| crystal | symmetry | functional | remark | ΔHf [eV atom⁻¹] |
|---|---|---|---|---|
| lead mercury sulfide PbHg4S5 | I4/mmm | vdW-DF | - | -0.34 |
| VSnS2Se2 | P-3m1 | vdW-DF-cx | doubtful: it includes the strain energy of another functional's geometry | -0.60 |
| CoRhAl intermetallic | F-43m | DFT-LDA | doubtful: it includes the strain energy of another functional's geometry | -0.01 |
| barium niobium hafnium oxide Ba3Nb2HfO9 | P-3m1 | r2SCAN meta-GGA | - | -3.34 |